Simulation summary

compound; symmetry; method; heat of formation [eV/atom]; experimental value
zinc-blende LiF; -; r2SCAN+rVV10; -3.15; LiF (Fm-3m): formation enthalpy = -145.6 kcal/mol (from solid metal and gaseous halogen)
tetragonal NaMnC; P4/nmm; r2SCAN meta-GGA; 0.18; -